First-principles data

1. a-In–Ga–Zn–O with cation ratio In:Ga:Zn = 1:2:1, Ga atom (bonded to 4 O; 3.34 Å from the defect) at an O vacancy (charge +2; the missing O was bonded to 1 In and 2 Ga; nearest metals In at 1.8 Å, Ga at 2.1 Å, Ga at 2.9 Å, Zn at 3.2 Å and Ga at 3.3 Å): r²SCAN (remark: not checked against measurements; a learned potential made the glass; without the cell's charged background, about 0.2 eV higher per unit of positive charge; with the core hole its sign may differ) Ga 1s binding energy shift in the initial-state approximation, relative to the Ga mean in the pristine film 0.61 eV, initial-state Ga 1s core-level binding energy shift relative to the same atom in the defect-free structure 0.51 eV